Calculated properties

| compound | theory | remark | log10 of the forward rate constant in s⁻¹ at 200 °C | log10 of the forward rate constant in s⁻¹ at 300 °C | log10 of the forward rate constant in s⁻¹ at 400 °C |
|---|---|---|---|---|---|
| Hf(HBr)NBr$_2$* dissociation into HfNBr$_2$* and HBr* on the Hf/N-terminated HfN(100) surface | harmonic transition-state theory on optB88-vdW//rev-vdW-DF2 | the same calculation in rev-vdW-DF2 missed its lab check on barriers; freeing the products takes more than this barrier; a reactant or product has no intact minimum | 11.9 | 11.9 | 12.0 |
| C$_2$H$_6$(ads) → 2 CH$_3$(ads) on Rh(100) | harmonic transition-state theory on RPBE//rev-vdW-DF2 | the reactant is unbound in this method, so this means little | -8.5 | -5.0 | -2.5 |